DFT results

Sr3Zn4Ga4 (Immm); r²SCAN; lightness in the CIE L*a*b* color space: 78; CIELAB a*: 4; b* coordinate in CIELAB colour space: 10; chroma in the CIE L*a*b* colour space: 10
HfTb3K3S8 (R-3m); r2SCAN+rVV10; conduction-band effective mass: 0.63 mₑ
In13Mg3 (Amm2); r²SCAN; mean net atomic charge of Mg from Bader analysis: 1.40 e; mean net atomic charge of In from Bader analysis: -0.32 e
NbY3O7 (P-1); r²SCAN; calculated VBM–CBM gap: 3.41 eV
TlK4I5 (I4/mmm); r2SCAN+rVV10; centroid of the occupied I 5p PDOS (E_VBM = 0): -1.46 eV
NbCaSi2O7 (C2); r²SCAN; abs(CQ) for Nb: 49.8 MHz; highest-frequency Nb NQR line: 8.27 MHz; principal component of the electric field gradient at the silicon site: -2.50 ×10²¹ V/m²; EFG asymmetry (Si): 0.62
cotunnite-type ThS2; HSE06; calculated minimum direct band gap: 1.84 eV; calculated band gap with SOC: 1.75 eV; calculated Eg^dir (with SOC): 1.75 eV
Sm3Si6N11 (P4bm); HSE06 (remark: 4f levels left out); calculated VBM–CBM gap: 4.19 eV